DFT results

Q: What does r2SCAN meta-GGA give for a neutral vacant phosphorus site (Va(P)) (site 1 of 2) in Ga3Al2P3Sb2 (Cm) (cell size N_atoms = 30)?
A: The mean outward NN displacement Δr around the defect is -0.245 Å and the maximum displacement of a host atom from its unrelaxed position is 0.984 Å.

Q: What does r2SCAN meta-GGA give for a neutral vacant sulfur site (Va(S)) in HfAg3S4 (P-43m) (cell size N_atoms = 32)?
A: The mean outward NN displacement Δr around the defect is 0.384 Å and the maximum displacement of a host atom from its unrelaxed position is 0.580 Å.

Task: estimate the r2SCAN meta-GGA result for a neutral vacant tungsten site (Va(W)) in W4Cr5 (I4/mmm) (cell size N_atoms = 27).
Answer: mean outward NN displacement Δr around the defect -0.018 Å and maximum displacement of a host atom from its unrelaxed position 0.073 Å

Task: estimate the r2SCAN meta-GGA result for a neutral vacant nickel site (Va(Ni)) in CaPdNiAl5 (Imm2) (cell size N_atoms = 32).
Answer: mean outward NN displacement Δr around the defect 0.027 Å and maximum displacement of a host atom from its unrelaxed position 0.209 Å

Q: What does r2SCAN meta-GGA give for a neutral vacant phosphorus site (Va(P)) (site 4 of 4) in GaAl7N4P4 (Cm) (cell size N_atoms = 48)?
A: The mean outward NN displacement Δr around the defect is -0.251 Å and the maximum displacement of a host atom from its unrelaxed position is 0.342 Å.

Task: estimate the r2SCAN meta-GGA result for a neutral vacant carbon site (Va(C)) (site 2 of 2) in ZrTa2C3 (Immm) (cell size N_atoms = 30).
Answer: mean outward NN displacement Δr around the defect 0.098 Å and maximum displacement of a host atom from its unrelaxed position 0.142 Å

Task: estimate the r2SCAN meta-GGA result for a neutral vacant nickel site (Va(Ni)) in NbNiCuAl (F-43m) (cell size N_atoms = 32).
Answer: mean outward NN displacement Δr around the defect -0.071 Å and maximum displacement of a host atom from its unrelaxed position 0.142 Å

Task: estimate the r2SCAN meta-GGA result for a neutral vacant nitrogen site (Va(N)) (site 1 of 8) in In3GaAl4N8 (Pm) (cell size N_atoms = 32).
Answer: mean outward NN displacement Δr around the defect 0.036 Å and maximum displacement of a host atom from its unrelaxed position 0.344 Å

Q: What does r2SCAN meta-GGA give for a neutral vacant aluminum site (Va(Al)) (site 1 of 2) in GaAl4Se7 (Pmn2_1) (cell size N_atoms = 24)?
A: The mean outward NN displacement Δr around the defect is -0.153 Å and the maximum displacement of a host atom from its unrelaxed position is 0.935 Å.

Q: What does r2SCAN meta-GGA give for a neutral yttrium-on-iridium antisite (Y(Ir)) in Mg3Y4Ir (P4/mmm) (cell size N_atoms = 32)?
A: The mean outward NN displacement Δr around the defect is 0.199 Å and the maximum displacement of a host atom from its unrelaxed position is 0.199 Å.

Q: What does r2SCAN meta-GGA give for a neutral palladium-on-indium antisite (Pd(In)) in RhPdIn2 (P4/mmm) (cell size N_atoms = 32)?
A: The mean outward NN displacement Δr around the defect is -0.009 Å and the maximum displacement of a host atom from its unrelaxed position is 0.153 Å.

Task: estimate the r2SCAN meta-GGA result for a neutral vacant lithium site (Va(Li)) in Rb2NaLiTe2 (P-4m2) (cell size N_atoms = 24).
Answer: mean outward NN displacement Δr around the defect 0.191 Å and maximum displacement of a host atom from its unrelaxed position 0.207 Å

Q: What does r2SCAN meta-GGA give for a neutral vacant gallium site (Va(Ga)) (site 2 of 4) in InGa4BP6 (P1) (cell size N_atoms = 24)?
A: The mean outward NN displacement Δr around the defect is -0.148 Å and the maximum displacement of a host atom from its unrelaxed position is 0.295 Å.

Task: estimate the r2SCAN meta-GGA result for a neutral gold-on-calcium antisite (Au(Ca)) in CaAuAl (P31m) (cell size N_atoms = 27).
Answer: mean outward NN displacement Δr around the defect -0.068 Å and maximum displacement of a host atom from its unrelaxed position 0.326 Å

Task: estimate the r2SCAN meta-GGA result for a neutral vacant nickel site (Va(Ni)) (4-fold site) in PdNi5Se8 (I-4m2) (cell size N_atoms = 28).
Answer: mean outward NN displacement Δr around the defect 0.090 Å and maximum displacement of a host atom from its unrelaxed position 0.092 Å

Task: estimate the r2SCAN meta-GGA result for a neutral vacant scandium site (Va(Sc)) (site 3 of 3) in LaSc3Zn4 (P4/mmm) (cell size N_atoms = 32).
Answer: mean outward NN displacement Δr around the defect -0.398 Å and maximum displacement of a host atom from its unrelaxed position 0.409 Å